| Crystal | Symmetry | Case | Functional | Remark | Ionization potential [eV] |
|---|---|---|---|---|---|
| CdGa₂HfO₆ | No. 164 | (112̄0)-oriented surface, slab thickness = 6.8 Å | HISS | - | 7.1 |
| Hf3PtS8 | - | neutral Pt-on-Hf antisite (site 1 of 2) in a sheet, 36-atom cell | PBEsol | - | 6.1 |
| LaFI₂ | - | Y incorporated on the La sublattice (YLa) in a sheet, substitution level 1/9 | PBEsol | - | 6.4 |
| SrNi2F6 | P-31m | (11-20) surface, 5.2 Å film | PBEsol | - | 6.1 |
| SrAlSiH | No. 156 | (112̄0)-oriented surface, slab thickness = 16.8 Å | HLE17 | - | 4.8 |
| La5PAs4 | Immm | (100) surface, 8.6 Å film | HSE06 | - | 3.6 |
| AIS | No. 33 | (1 0 0)-oriented surface, slab thickness = 3.5 Å | r²SCAN | - | 5.9 |
| Li₂BaSrSb₂ | No. 164 | (112̄0)-oriented surface, slab thickness = 4.8 Å | PBEsol | - | 3.1 |
| InGa2Al2N5 | I4mm | (110) surface, 6.4 Å film | PBEsol | - | 4.4 |
| boron monoselenide | No. 42 | atomically thin sheet, number of layers: 3 | rVV10 | - | 5.4 |
| Sr2CuO2Br | R-3m | (11-20) surface, 6.0 Å film | PBEsol+U+D3 | - | 3.2 |
| MgH2OCl2 | Pnma | (001) surface, 5.6 Å film | HSE12 | - | 7.1 |
| PbMn₂Br₆ | - | I incorporated on the Br sublattice (IBr) (next to 3 Mn) in a sheet, substitution level 1/18 | BEEF-vdW | - | 6.5 |
| PbSnSTe | No. 11 | (0 1 0)-oriented surface, slab thickness = 10.8 Å | r²SCAN | - | 4.5 |
| Mg₂AgGaS₄ | No. 121 | (1 0 0)-oriented surface, slab thickness = 5.7 Å | LDA | - | 6.1 |
| Cu₂SiS₃ | No. 44 | (1 0 0)-oriented surface, slab thickness = 10.9 Å | HISS | - | 6.5 |
| InGa₃PSb₃ | No. 1 | (0 1 0)-oriented surface, slab thickness = 8.5 Å | PBEsol | - | 4.7 |
| InSnSe₃ | No. 162 | atomically thin sheet, 1 monolayer | r²SCAN+rVV10 | - | 6.0 |
| Al2AsSb | P3m1 | (11-20) surface, 8.3 Å film | r²SCAN | - | 5.4 |
| GdCuO₃ | No. 62 | (1 0 0)-oriented surface, slab thickness = 6.2 Å | r²SCAN | - | 5.9 |
| hafnium monosulfide | No. 109 | (1 1 0)-oriented surface, slab thickness = 11.9 Å | r²SCAN+SOC | - | 2.9 |
| ZnHfN₂ | No. 122 | (1 1 0)-oriented surface, slab thickness = 5.0 Å | r²SCAN | - | 3.9 |
| LaNbO4 | Cmc21 | (010) surface, 14.6 Å film | HSEsol | - | 7.2 |
| Sr₂SiF₈ | No. 12 | (0 0 1)-oriented surface, slab thickness = 4.4 Å | HSE06 | - | 9.5 |
| lithia | No. 136 | (0 0 1)-oriented surface, slab thickness = 9.2 Å | HISS | - | 6.3 |
| KAsSeO₆ | No. 149 | (112̄0)-oriented surface, slab thickness = 4.8 Å | MS-B86bl | - | 6.6 |
| Pb₂HfRuO₆ | No. 87 | (1 0 0)-oriented surface, slab thickness = 11.3 Å | HSE06 | doubtful: the cell may not be fully relaxed | 5.5 |
| Hg₂ZnTe₃ | No. 9 | (0 1 0)-oriented surface, slab thickness = 6.8 Å | HSE06 | - | 5.4 |
| GdCuOSe | No. 129 | (1 0 0)-oriented surface, slab thickness = 3.9 Å | r²SCAN | - | 4.1 |
| Ca2NCl | P63/mmc | (11-20) surface, 9.0 Å film | r²SCAN | - | 3.1 |
| AcFI₂ | - | Br incorporated on the I sublattice (BrI) in a sheet, substitution level 1/18 | PBEsol | - | 6.6 |
| Co2Ge3O8 | C2/m | (110) surface, 14.7 Å film | HSE12s | - | 8.1 |